When YAsSe (P4/nmm) is calculated with r2SCAN+rVV10, the volume per atom is 22.0 Å^3/atom.

When Pd₈Ra₃ (C2/m) is calculated with BEEF-vdW, the magnetic moment is 0.00 Bohr magnetons per atom.

When CdN₂H₆I₂ (Imma) is calculated with r2SCAN+rVV10, the volume per atom is 15.8 Å^3/atom.

We ran r2SCAN meta-GGA on niobium diphosphide (Cmc2₁) and found that its volume per atom is 16.2 Å^3/atom.